Formula & Space group & Case & Theory & Magnetization integrated within the sphere around each topmost V atom [μ_B] \\
\hline
orthorhombic VRh & Cmmm, No. 65 & (010) face, Rh-terminated, with 2 V beneath & r2SCAN & 1.17 \\